Calculated properties

With MACE-MPA-0 (machine-learned potential), we obtain for Ba$_{3}$Pd$_{2}$Ge$_{4}$ (110) (C2/m) (4.0 Å film) a surface energy per unit area of 0.6 J/m^2. Calculations on the neutral Ge$_\text{i}$ defect in SrCaCuGe$_{2}$Si (Fmmm) (24-atom cell, from the pure elements) with SevenNet-l3i5 (machine-learned potential) yield a formation energy of 0.8 eV. With HSE06 hybrid DFT, we obtain for Ca4YIn5 (P4/mmm) (remark: doubtful: it includes the strain energy of another functional's geometry) a formation energy per atom of -0.5 eV atom⁻¹. Calculations on ordered InTe$_{0.25}$Se$_{0.375}$S$_{0.375}$ (Cm) with HSE06+D3(BJ) (remark: doubtful: it includes the strain energy of another functional's geometry) yield a formation energy per atom of -0.6 eV atom⁻¹. With HSE06 hybrid DFT, we obtain for VRuMo2O10 (P4) an electronic DOS in a window of about ±0.4 eV centered on the Fermi energy of 0.086 states/eV per atom, a spin polarization P close to the Fermi level of 29.83 % and a highest spin magnetic moment among all atomic sites of 0.746 μB. Calculations on a neutral vacancy on the W sublattice (next to 6 Te) in V2W2S5Te3 (P3m1, No. 156) (36-atom supercell) with HSE06 hybrid DFT yield an electronic DOS in a window of about ±0.4 eV centered on the Fermi energy of 0.200 states/eV per atom, a spin polarization P close to the Fermi level of 20.18 %, a total magnetization of the cell of 6.255 μB and a highest spin magnetic moment among all atomic sites of 1.299 μB. With DFT (PBEsol), we obtain for MgZn$_{2}$P$_{2}$ (P-3m1) a bulk elastic modulus of 80 GPa. With DFT (PBEsol), we obtain for the (100) surface of PrCo2Si2 (I4/mmm) (3.9 Å film) an electronic DOS in a window of about ±0.2 eV centered on the Fermi energy of 1.322 states/eV per atom, a spin polarization P close to the Fermi level of 64.44 % and a highest spin magnetic moment among all atomic sites of 1.133 μB. With r2SCAN+rVV10, we obtain for CaGa$_{2}$Al$_{2}$ (100) (P4/nmm) (4.3 Å film) (remark: doubtful: it includes the strain energy of another functional's geometry) a surface energy per unit area of 1.0 J/m^2. Calculations on HfFe$_{4}$Ge$_{2}$ (P4$_{2}$/mnm) with DFT (PBEsol) yield an electronic DOS in a window of about ±0.4 eV centered on the Fermi energy of 0.917 states/eV per atom, a spin polarization P close to the Fermi level of 0.72 %, a polycrystalline shear modulus in the Voigt-Reuss-Hill approximation of 87.96 GPa, a VRH-averaged elastic modulus E of 230.7 GPa, a stiffness matrix element C11 of 271.7 GPa and a stiffness matrix element C12 of 176.2 GPa. With HSE06 hybrid DFT, we obtain for the (11-20) surface of Sr2CuGa (R3m) (4.3 Å film) a theoretical E$_{g}$ of 0.0 eV. Calculations on the neutral P$_\text{N}$ defect (site 3 of 3) in InAl$_{3}$N$_{3}$P (Pm) (32-atom cell) with r2SCAN meta-GGA yield a mean radial displacement of the defect's first coordination shell (positive outward) of 0.316 Å and a maximum host-atom displacement of 0.333 Å. Calculations on the Rb$_\text{Fr}$ defect in Fr$_{2}$MoAgBr$_{6}$ (Fm-3m) (1 in 8) with r2SCAN meta-GGA yield a lattice parameter a of 10.96 Å, a ⟨d⟩ from the doped site to its 12 NNs of 3.832 Å and a volumetric strain based on volume per atom of -0.528 %. With r2SCAN-L, we obtain for the neutral Va$_\text{V}$ defect (site 1 of 2) in MgV$_{2}$HfO$_{6}$ (R3) (40-atom cell) a total magnetization of the cell of 11 μB and a highest spin magnetic moment among all atomic sites of 1.791 μB. Calculations on NiAgCu$_{2}$ (I4/mmm) with r2SCAN+rVV10 yield an electronic DOS in a window of about ±0.4 eV centered on the Fermi energy of 0.583 states/eV per atom. With r2SCAN meta-GGA, we obtain for a neutral Pt interstitial in Pt7PdGe2Si6 (Pm) (32-atom cell) an electronic DOS in a window of about ±0.4 eV centered on the Fermi energy of 0.237 states/eV per atom.